Simulation summary

K2PdBr4 (potassium tetrabromopalladate(II)) (space group P4/mmm) was studied in r2SCAN, where its rms displacement along one axis (K, 0 K) equals 6.8 pm, its rms displacement along one axis (K, 300 K) equals 16.6 pm, its rms displacement along one axis (Br, 0 K) equals 5.4 pm, its rms displacement along one axis (Br, 300 K) equals 15.8 pm, its rms displacement along one axis (Pd, 0 K) equals 4.4 pm and its rms displacement along one axis (Pd, 300 K) equals 13.9 pm.